With DFT (PBEsol), we obtain for Heusler TiFe2Al a heat of formation of -0.51 eV/atom.

Calculations on orthorhombic ordered AlSb0.5As0.5 (Cmmm, no. 65) (1/1 SL) with DFT (PBEsol) (remark: doubtful) yield an average electron effective mass of 0.17 mₑ.